r²SCAN+rVV10 predicts that K2Pb3I8 (C2/m, #12) has a nearest neighbours (Pb–I) of 3.15 Å and a nearest neighbours (K–I) of 3.48 Å.

r2SCAN gives Cs3PuO4(OH)2·H2O (P2_1/c, #14) a distance to the next valence band of its spin of 0.00 eV and a distance to the valence top of the other spin of 0.03 eV.

r2SCAN predicts that Np2Zr2O5Se2 (I4/mmm) has a hole mass (in the ab plane) of 2.9 m_e.

r2SCAN gives Sr2CaNpO6 (P2_1/c, #14) a net magnetic moment of 0.10 μB/atom.

r2SCAN gives Mg3Sn(CO3)4 (R32, #155) an electron mass (in the ab plane) of 2.7 m_e and an electron mass (along c) of 5.1 m_e.

r2SCAN predicts that Y2IrGa3 (Cm, #8) has an elastic constant (C11) of 155 GPa, an elastic constant (C12) of 76.0 GPa, an elastic constant (C13) of 47.6 GPa, an elastic constant (C22) of 165 GPa, an elastic constant (C23) of 88.2 GPa and an elastic constant (C33) of 143 GPa.

r2SCAN predicts that Ca4O3F2 (C2/m, #12) has a shear modulus of 44.9 GPa, a Young's modulus of 114 GPa, a Poisson ratio of 0.27, a density of 2.98 g/cm³, a hydrostatic bulk modulus of 83.9 GPa and a universal anisotropy index of 0.52.

r2SCAN predicts that Sr2Cu2Al (C2/c, #15) has a volume of 24.9 Å³/atom.

r²SCAN+rVV10 gives Li4Y3ScTe8 (R-3m, #166) a mean Bader charge (Li) of 0.90 e, a mean Bader charge (Y) of 1.86 e, a mean Bader charge (Sc) of 1.72 e and a mean Bader charge (Te) of -1.37 e.

r²SCAN with spin–orbit coupling predicts that VNi5Pt6 (Cmmm, #65) has a magnetic anisotropy constant of 2.04 MJ/m³, a magnetic anisotropy energy of 0.34 meV per magnetic atom, a magnetic anisotropy field of 16 T, a magnetic hardness parameter of 4.89, a bound on the energy product of 21 kJ/m³ and a spin magnetisation of 0.33 T.

r2SCAN predicts that Sr3Pd4Zn4 (Immm, #71) has a nearest neighbours (Pd–Zn) of 2.50 Å and a nearest neighbours (Sr–Pd) of 3.30 Å.

r2SCAN predicts that SrZn4 (I4/mmm, #139) has a shear modulus of 23.8 GPa, a Young's modulus of 62.5 GPa, a Poisson ratio of 0.31, a density of 5.79 g/cm³, a hydrostatic bulk modulus of 55.4 GPa and a universal anisotropy index of 1.0.